Calculated properties

We ran r2SCAN+U+rVV10 on CoZrBr₆ [C2/c, no. 15] and found that its Co 3d orbital occupancy per atom is 7.3, its cobalt 3d band centre (filled states only, valence band top at zero) is -3.23 eV, its Zr 4d orbital occupancy per atom is 2.5, its Br 4p orbital occupancy per atom is 5.4 and its bromine 4p band centre (filled states only, valence band top at zero) is -1.66 eV.
We ran r2SCAN on ZnSn4 [I4/mmm] and found that its Zn 3d orbital occupancy per atom is 9.9, its Zn 3d-band center vs. E_F (occupied states) is -7.86 eV, its Sn 5s orbital occupancy per atom is 1.6, its Sn 5s-band center vs. E_F (occupied states) is -6.99 eV, its Sn 5p orbital occupancy per atom is 2.6 and its Sn 5p-band center vs. E_F (occupied states) is -3.16 eV.
We ran r2SCAN on Ag₅Sb₃ [Cmmm, no. 65] and found that its Ag 4d orbital occupancy per atom is 9.9, its Ag 4d-band center vs. E_F (occupied states) is -5.00 eV, its Sb 5s orbital occupancy per atom is 1.9, its Sb 5s-band center vs. E_F (occupied states) is -9.24 eV, its Sb 5p orbital occupancy per atom is 3.6 and its Sb 5p-band center vs. E_F (occupied states) is -3.45 eV.
We ran r2SCAN on AcPtAl₄Si₂ [P4/mmm, no. 123] and found that its Ac 6d orbital occupancy per atom is 2.4, its Ac 6d-band center vs. E_F (occupied states) is -3.96 eV, its Ac 5f orbital occupancy per atom is 0.6, its Ac 5f-band center vs. E_F (occupied states) is -3.32 eV, its Pt 5d orbital occupancy per atom is 9.0 and its Pt 5d-band center vs. E_F (occupied states) is -5.10 eV.
We ran r2SCAN on Mg2Rh12B7 [P-6] and found that its Rh 4d orbital occupancy per atom is 8.2, its Rh 4d-band center vs. E_F (occupied states) is -3.11 eV, its B 2p orbital occupancy per atom is 2.4 and its B 2p-band center vs. E_F (occupied states) is -4.42 eV.
We ran r2SCAN on NbMnCo₄ [F-43m, no. 216] and found that its Nb 4d orbital occupancy per atom is 4.5, its Nb 4d-band center vs. E_F (occupied states) is -2.92 eV, its Mn 3d orbital occupancy per atom is 5.6, its Mn 3d-band center vs. E_F (occupied states) is -2.74 eV, its Co 3d orbital occupancy per atom is 7.8 and its Co 3d-band center vs. E_F (occupied states) is -2.81 eV.
We ran r2SCAN on Sc₃OsZn₂ [Cmmm, no. 65] and found that its Sc 3d orbital occupancy per atom is 2.0, its Sc 3d-band center vs. E_F (occupied states) is -1.88 eV, its Os 5d orbital occupancy per atom is 7.3, its Os 5d-band center vs. E_F (occupied states) is -2.15 eV, its Zn 3d orbital occupancy per atom is 9.9 and its Zn 3d-band center vs. E_F (occupied states) is -7.28 eV.
When Sr2AgGa4Sn3 [P-4m2] is calculated with r2SCAN, the Ag 4d orbital occupancy per atom is 9.8, the Ag 4d-band center vs. E_F (occupied states) is -5.09 eV, the Ga 4s orbital occupancy per atom is 1.3, the Ga 4s-band center vs. E_F (occupied states) is -6.40 eV, the Ga 4p orbital occupancy per atom is 2.3 and the Ga 4p-band center vs. E_F (occupied states) is -3.41 eV.
We ran r2SCAN on Cs₃Ag₂F₉ [P-3m1, no. 164] and found that its Cs 5p orbital occupancy per atom is 6.0, its cesium 5p band centre (filled states only, valence band top at zero) is -4.81 eV, its Ag 4d orbital occupancy per atom is 9.0, its silver 4d band centre (filled states only, valence band top at zero) is -3.33 eV, its F 2p orbital occupancy per atom is 5.6 and its fluorine 2p band centre (filled states only, valence band top at zero) is -2.01 eV.
When C₈H₈N₄O₂S [Cc, no. 9] is calculated with r2SCAN+rVV10, the C 2p orbital occupancy per atom is 2.9, the carbon 2p band centre (filled states only, valence band top at zero) is -4.35 eV, the H 1s orbital occupancy per atom is 0.7, the hydrogen 1s band centre (filled states only, valence band top at zero) is -5.54 eV, the O 2p orbital occupancy per atom is 4.8 and the oxygen 2p band centre (filled states only, valence band top at zero) is -3.02 eV.
When FrHS₃ [P2₁, no. 4] is calculated with r2SCAN+rVV10, the H 1s orbital occupancy per atom is 0.6, the hydrogen 1s band centre (filled states only, valence band top at zero) is -6.33 eV, the S 3p orbital occupancy per atom is 4.4 and the sulfur 3p band centre (filled states only, valence band top at zero) is -3.31 eV.
We ran r2SCAN on NiPd₂Sn₄ [R-3m, no. 166] and found that its Ni 3d orbital occupancy per atom is 8.9, its Ni 3d-band center vs. E_F (occupied states) is -1.83 eV, its Pd 4d orbital occupancy per atom is 9.3, its Pd 4d-band center vs. E_F (occupied states) is -3.75 eV, its Sn 5s orbital occupancy per atom is 1.5 and its Sn 5s-band center vs. E_F (occupied states) is -7.41 eV.
We ran r2SCAN on ZrPt₃Si₂ [C2/m, no. 12] and found that its Zr 4d orbital occupancy per atom is 3.0, its Zr 4d-band center vs. E_F (occupied states) is -2.93 eV, its Pt 5d orbital occupancy per atom is 9.0, its Pt 5d-band center vs. E_F (occupied states) is -4.54 eV, its Si 3p orbital occupancy per atom is 2.9 and its Si 3p-band center vs. E_F (occupied states) is -4.90 eV.
When Zr2PdGa [P4/mmm] is calculated with r2SCAN, the Zr 4d orbital occupancy per atom is 3.1, the Zr 4d-band center vs. E_F (occupied states) is -1.98 eV, the Pd 4d orbital occupancy per atom is 9.2, the Pd 4d-band center vs. E_F (occupied states) is -3.67 eV, the Ga 4s orbital occupancy per atom is 1.2 and the Ga 4s-band center vs. E_F (occupied states) is -6.74 eV.
When TlSO₂Cl [P2₁, no. 4] is calculated with r2SCAN+rVV10, the Tl 6s orbital occupancy per atom is 2.0, the thallium 6s band centre (filled states only, valence band top at zero) is -2.57 eV, the Tl 6p orbital occupancy per atom is 0.5, the thallium 6p band centre (filled states only, valence band top at zero) is -2.53 eV, the S 3p orbital occupancy per atom is 2.3 and the sulfur 3p band centre (filled states only, valence band top at zero) is -5.68 eV.
When YSc2N3 [P-3m1] is calculated with r2SCAN, the Y 4d orbital occupancy per atom is 1.5, the yttrium 4d band centre (filled states only, valence band top at zero) is -2.46 eV, the Sc 3d orbital occupancy per atom is 1.4, the scandium 3d band centre (filled states only, valence band top at zero) is -2.33 eV, the N 2p orbital occupancy per atom is 4.2 and the nitrogen 2p band centre (filled states only, valence band top at zero) is -2.26 eV.